Calculated properties

intermetallic TiTa2NbCo8 (space group Cm, no. 8), Zr atom occupying a Ta lattice site (Zr_Ta) (next to 12 Co, 3 Ta and 1 Ti), 1 in 6 by r2SCAN -> lattice constant a 8.279 Å, b-axis lattice constant 4.780 Å, c 8.262 Å, average distance from the impurity site to the 16 nearest atoms 2.862 Å, atomic volume change ΔΩ/Ω0 0.682 %
Hf3TaS7Se (space group P3m1, no. 156), neutral vacancy on the S sublattice (V_S) (site 4 of 7), 36-atom cell by HSE06+D3(BJ) -> electronic DOS in a window of about ±0.4 eV centered on the Fermi energy 0.164 states/eV per atom
Mo4C3 (space group R3m), (11-20) surface, 6.0 Å film by r2SCAN+SOC -> electronic DOS in a window of about ±0.2 eV centered on the Fermi energy 0.568 states/eV per atom
hafnium tungsten sulfide HfWS4 (space group P2_1, no. 4), (100)-oriented surface, 11.3 Å film by HSE03 -> electron affinity χ 5.03 eV
LuHCl (space group R-3m, no. 166) by r2SCAN+rVV10+SOC -> volume per atom 16.8 Å³ per atom
Sn2TeSe6, neutral Se-on-Sn antisite (Se_Sn) in a sheet, 27-atom cell, from the pure elements by HSE06 -> E_f 2.15 eV
Ba6NO3F2(010) (space group C2/m, no. 12), 11.7 Å film by r2SCAN+D3(BJ)-ATM -> γ_surf 0.52 J m⁻²
zirconium cobalt silicide Zr2Co3Si5 (space group C2/c, no. 15), neutral Si-on-Co antisite (Si_Co) (5-fold site), 40-atom cell by WC -> electronic DOS in a window of about ±0.4 eV centered on the Fermi energy 0.367 states/eV per atom, net μ_spin per cell 0.002 μB, max. atomic spin moment ms 0.001 μB
intermetallic MnCo4Ga3 (space group R-3m, no. 166), neutral vacancy on the Mn sublattice (V_Mn), 32-atom cell, from the pure elements by MACE-MPA-0 (machine-learned potential) -> E_f 1.99 eV
K3BP2 (space group C2/c) by HSE06 -> shortest interatomic distance 1.769 Å
ZrPdAg (space group I4mm), (110) surface, 12.3 Å film by r2SCAN -> γ_surf 1.49 J m⁻²
Ga3AlN3P (space group Pm) by r2SCAN -> theoretical largest spacing between adjacent energy levels near the Fermi level 0.257 eV, theoretical HOMO-LUMO gap 0.257 eV